{"formula": "TiN(111), with a full layer of O in the places of the next N, and H on one O in three, carrying the product of O-H* + Ru(EtCp)(NC4H4) → O-Ru(EtCp)* + pyrrole", "case": "reaction Ru(EtCp)* + H2 → RuH* + EtCpH, 0.93 nm² supercell", "xc": "r2SCAN+rVV10", "remark": "not checked against measurements; the precursor's own reaction is doubtful", "energy of the separated products relative to the separated reactants [eV]": 2.76}
{"formula": "amorphous Si2N2O (1.7 NH2/nm², 3.4 OH/nm², 3.4 NH/nm²)", "case": "bis(ethylcyclopentadienyl)ruthenium adsorbed on a full inhibitor layer of (dimethylamino)trimethylsilane (bound by SiMe3(NMe2) + H* → SiC3H9* + C2H7N; 2.5 per nm²), 1.18 nm² supercell", "xc": "transition-state theory on rev-vdW-DF2//r2SCAN+rVV10", "remark": "not checked against measurements; one patch of a glass that a learned potential made; the slab has a lower form; with estimated vibrations", "decadic logarithm of the molecular desorption rate constant in s⁻¹ at 150 °C": 12.5}
{"formula": "bare Ru(0001)", "case": "reaction MoO2(acac)2 → MoO2(acac)* + acac* (MoO2(acac)2 = bis(acetylacetonato)dioxomolybdenum), 1.57 nm² cell", "xc": "r2SCAN+rVV10", "remark": "not checked against measurements", "ΔE_rxn (separated reactants → adsorbed products) [eV]": -4.48}
{"formula": "Ru(0001) surface covered by disordered RuO2 with 3.8 OH/nm² (Ru native-oxide model)", "case": "reaction C4H9S* + H2O → BuSH + OH* at a full inhibitor layer of butanethiol (bound by BuSH + OH* → C4H9S* + H2O; 3.8 per nm²), 1.57 nm² supercell", "xc": "RPBE//r2SCAN+rVV10", "remark": "r2SCAN+rVV10 missed its lab check on layers' densities and losses; its electronic state is in doubt; one patch of a glass that a learned potential made", "ΔE_rxn (separated reactants → adsorbed products) [eV]": 1.68, "energy of the separated products relative to the separated reactants [eV]": 0.47, "desorption energy E_des of the gas-phase product [eV]": -1.21}
{"formula": "amorphous HfO2 with 6.7×10¹⁴ OH/cm²", "case": "reaction Hf(NMe2)4 → HfC8H24N4(H)* (in which the surface's O-H bond parts, with what it took from the surface in brackets; Hf(NMe2)4 = tetrakis(dimethylamido)hafnium) at a full inhibitor layer of imidazole (bound by imidazole + OH* → C3H3N2* + H2O; 3.3 per nm²), less one molecule per cell,, 10 Pa gas pressure, 1.19 nm² cell", "xc": "transition-state theory on optB88-vdW//r2SCAN+rVV10", "remark": "not checked against measurements; from a constrained structure, not a true saddle; one patch of a glass that a learned potential made; with estimated vibrations", "log10[k(250 °C)/s⁻¹] for the adsorbed precursor state reacting": 12.4}
{"formula": "clean copper (111) surface", "case": "reaction [C4H2S]H* + RuO4 → [C4H2S]ORuO2(OH)* at a full inhibitor layer of thiophene (bound by thiophene → C4H3S* + ½ H2; 4.7 per nm²), 1.48 nm² supercell", "xc": "r2SCAN+rVV10", "remark": "not checked against measurements; the adsorbed precursor is ionized, so this holds only at about one per cell", "ETS − EIS, with the adsorbed state as initial state (IS) [eV]": 0.71}
{"formula": "4H-SiC(0001):H (one Si–H bond per topmost Si)", "case": "reaction Si-H* + Ru(PhEt)(Et-chd) → Si-Ru(Et-chd)(PhEt·H)* (Ru(PhEt)(Et-chd) = (1-ethyl-1,4-cyclohexadiene)(ethylbenzene)ruthenium), 10 Pa gas pressure, 0.98 nm² cell", "xc": "transition-state theory on r2SCAN+rVV10", "remark": "this method missed its lab check on sticking probabilities; a higher saddle may lie on the way; a lower path may exist; crowded by its periodic images; on the hexagonally stacked one of this polytype's two terraces; with estimated vibrations", "log10 of the forward prefactor in s⁻¹ at 250 °C, with the adsorbed state as the initial state": 13.8, "log10[k(250 °C)/s⁻¹] for the adsorbed precursor state reacting": -9.7}
{"formula": "clean tungsten (110) surface", "case": "reaction Mo(C6H6)2 → C12H11Mo* + H* (by C-H scission) at a full inhibitor layer of aniline (bound by aniline → C6H6N* + ½ H2; 2.7 per nm²), less one molecule per cell,, 10 Pa gas pressure, 1.48 nm² cell", "xc": "transition-state theory on rev-vdW-DF2//r2SCAN+rVV10", "remark": "not checked against measurements; a spectator ligand has slipped on or left its metal; an unconfirmed saddle; other bonds change too; with estimated vibrations", "base-10 logarithm of the reverse rate coefficient in s⁻¹ at 250 °C": 3.9}
{"formula": "hydrogen-passivated Si0.5Ge0.5(100)-(2×1) surface with a single H on every dimer atom", "case": "reaction RuCp2 → Ru(C5H5)* + C5H5* (RuCp2 = bis(cyclopentadienyl)ruthenium), 10 Pa gas pressure, 1.22 nm² cell", "xc": "transition-state theory on HSE06-D3(BJ)//r2SCAN+rVV10", "remark": "r2SCAN+rVV10 missed its lab check on sticking probabilities; a lower path may exist; one random arrangement of the alloy; other bonds change too; the product can fall back, so it assumes a further step that takes 1 s; the saddle covers only part of the step; with estimated vibrations", "log10(r_net / s⁻¹) per site at 150 °C, competing reactions neglected": -29.2, "log10(r_net / s⁻¹) per site at 250 °C, competing reactions neglected": -26.0, "log10(r_net / s⁻¹) per site at 350 °C, competing reactions neglected": -23.9, "log10(r_net / s⁻¹) per site at 450 °C, competing reactions neglected": -22.3}
{"formula": "clean molybdenum (110) surface", "case": "reaction Mo(CO)6 → Mo(CO)5* + CO* at a full inhibitor layer of acetic acid (bound by AcOH → C2H3O* + O* + ½ H2; 3.9 per nm²), 1.54 nm² supercell", "xc": "rev-vdW-DF2//r2SCAN+rVV10", "remark": "not checked against measurements; other bonds change too", "ΔE_rxn (separated reactants → adsorbed products) [eV]": -0.85}
{"formula": "amorphous SiO2 with 4.1×10¹⁴ OH/cm²", "case": "reaction O-H* + ZrCp(NMe2)3 → O-Zr(C5H5)(NMe2)2* + HNMe2 (ZrCp(NMe2)3 = (cyclopentadienyl)tris(dimethylamido)zirconium) at a full inhibitor layer of (dimethylamino)trimethylsilane (bound by SiMe3(NMe2) + H* → SiC3H9* + C2H7N; 2.8 per nm²), 1.45 nm² supercell", "xc": "r2SCAN+rVV10", "remark": "an unconfirmed saddle; one patch of a glass that a learned potential made; the slab has a lower form", "transition-state Bader charge of the reacting O atom [e]": -1.54, "transition-state Bader charge of the reacting Zr atom [e]": 2.29}
{"formula": "amorphous WO3 with 4.1 OH per nm² (a model of tungsten's native oxide)", "case": "reaction C4H10O3P* + H2O → BuPO3H2 + OH* at a full inhibitor layer of butylphosphonic acid (bound by BuPO3H2 + OH* → PC4H10O3* + H2O; 1.4 per nm²), 1.46 nm² cell", "xc": "ωB97M-V//r2SCAN+rVV10", "remark": "r2SCAN+rVV10 missed its lab check on layers' densities and losses; one patch of a glass that a learned potential made", "ΔE_rxn (separated reactants → adsorbed products) [eV]": -0.01, "energy of the separated products relative to the separated reactants [eV]": 1.24, "desorption energy E_des of the gas-phase product [eV]": 1.25}
{"formula": "Si(100)-(2×1):H with one H per dimer atom", "case": "reaction Si-H* + MoO2(acac)2 → Si-MoO2(acac)* + Hacac (MoO2(acac)2 = bis(acetylacetonato)dioxomolybdenum), 10 Pa gas pressure, 2.36 nm² cell", "xc": "transition-state theory on optB88-vdW//r2SCAN+rVV10", "remark": "r2SCAN+rVV10 missed its lab check on sticking probabilities; with estimated vibrations", "log10[k(250 °C)/s⁻¹] for the adsorbed precursor state reacting": -8.4}
{"formula": "clean cobalt (0001) surface", "case": "reaction Hf(MeCp)2Me2 → Hf(MeCp)2Me* + Me* (Hf(MeCp)2Me2 = dimethylbis(methylcyclopentadienyl)hafnium), 1.47 nm² supercell", "xc": "optB88-vdW//r2SCAN+rVV10", "remark": "not checked against measurements", "reaction energy to the adsorbed products relative to the separated reactants (annealed surface) [eV]": -1.67}
{"formula": "bare TaN(100), cubic phase, distorted", "case": "HfCl4 adsorbed on a full inhibitor layer of 3-hexyne (bound by hexyne → C6H9* + ½ H2; 3.2 per nm²), 10 Pa gas pressure, 1.54 nm² cell", "xc": "transition-state theory on rev-vdW-DF2//r2SCAN+rVV10", "remark": "not checked against measurements; its electronic state is in doubt; the ideal slab's distortion is peculiar to this cell; with estimated vibrations", "log10 of the equilibrium fractional coverage by the intact molecule at 250 °C, ignoring reactions": -9.4}
{"formula": "Mo native oxide, modeled as a-MoO3 with 4.1 OH/nm²", "case": "reaction O-H* + Ru(tmm)(CO)3 → O-Ru(CO)3(tmm·H)* (Ru(tmm)(CO)3 = tricarbonyl(trimethylenemethane)ruthenium) at a full inhibitor layer of butylphosphonic acid (bound by BuPO3H2 + OH* → PC4H10O3* + H2O; 3.4 per nm²), less one molecule per cell,, 10 Pa gas pressure, 1.46 nm² cell", "xc": "transition-state theory on rev-vdW-DF2//r2SCAN+rVV10", "remark": "not checked against measurements; a structure isn't fully relaxed; from a constrained structure, not a true saddle; one patch of a glass that a learned potential made; the reference layer relaxed to a lower form; with estimated vibrations", "log10[k(250 °C)/s⁻¹] for the adsorbed precursor state reacting": -2.8}
{"formula": "hydroxylated monoclinic ZrO2(-111), with 4.5 bridging OH per nm², carrying the product of Ru(acac)2(CO)2 → Ru(acac)(CO)2* + acac*", "case": "reaction Ru(acac)(CO)2* + H2 → RuH(CO)2* + Hacac, 1.33 nm² supercell", "xc": "r2SCAN+rVV10", "remark": "the precursor's own reaction is doubtful", "bond distance of the new Ru-H bond in the final state [Å]": 1.65}
{"formula": "a-Si3N4 surface bearing 4.3 NH2 groups and 4.3 NH groups per nm²", "case": "reaction [C7H5O2]* + Hf(NMe2)4 → NMe2* + [C7H5O2]Hf(NMe2)3 (Hf(NMe2)4 = tetrakis(dimethylamido)hafnium) at a full inhibitor layer of benzoic acid (bound by PhCOOH + NH2* → C7H5O2* + NH3; 4.3 per nm²), 1.16 nm² supercell", "xc": "rev-vdW-DF2//r2SCAN+rVV10", "remark": "not checked against measurements; from a constrained structure, not a true saddle; its edge-sharing tetrahedra may be unusually reactive; one patch of a glass that a learned potential made; the slab has a lower form", "transition-state energy referenced to the reactants at infinite separation [eV]": 9.30, "ETS − EIS, with the adsorbed state as initial state (IS) [eV]": 9.97}
{"formula": "amorphous Al2O3 with 7.2×10¹⁴ OH/cm²", "case": "reaction O-H* + MoCl5 → O-MoCl4* + HCl at a full inhibitor layer of trimethoxy(phenyl)silane (bound by SiPh(OMe)3 + H* → SiC8H11O2* + CH4O; 1.8 per nm²), less one molecule per cell,, 1.11 nm² supercell", "xc": "r2SCAN+rVV10", "remark": "one patch of a glass that a learned potential made; the slab has a lower form", "length of the reacting H–Cl bond in the transition-state structure [Å]": 1.49, "length of the reacting Mo–O bond in the transition-state structure [Å]": 1.88, "length of the reacting O–H bond in the transition-state structure [Å]": 1.29, "length of the reacting Mo–Cl bond in the transition-state structure [Å]": 2.84}